Computed values

We ran rev-vdW-DF2//r2SCAN+rVV10 on the reaction O-H* + Ru(EtCp)2 → O-Ru(EtCp)* + EtCpH (Ru(EtCp)2 = bis(ethylcyclopentadienyl)ruthenium) at a full inhibitor layer of (dimethylamino)trimethylsilane (bound by SiMe3(NMe2) + H* → SiC3H9* + C2H7N; 2.8 per nm²) on a-SiO₂ with a surface OH coverage of 4.1 per nm² (A = 1.45 nm² per cell) (remark: not checked against measurements; a higher saddle may lie on the way; an unconfirmed saddle; one patch of a glass that a learned potential made; the slab has a lower form) and found that its TS energy relative to separated reactants is 3.68 eV and its Ea from the adsorbed state is 4.23 eV.